DFT results

MnCo$_{4}$Pd [P3m1] / DFT-PBEsol (remark: doubtful) / volume 11.1 Å³/atom
TiNi$_{3}$ [P6$_{3}$/mmc] / DFT-PBEsol / volume 11.3 Å³/atom
Sr$_{3}$Sb$_{2}$O$_{8}$ [R$\bar{3}$m], (0001) plane strained biaxially by -1% / DFT-PBEsol / volume 15.5 Å³/atom
NaSnSb [P6$_{3}$mc] / DFT-PBEsol / volume 30.9 Å³/atom